Q: What does PBEsol give for Al1 Lu1 O7 Si2 (C2)?
A: The polycrystalline transverse sound velocity is 3.698 km/s and the Debye characteristic temperature from elastic data is 557.0 K.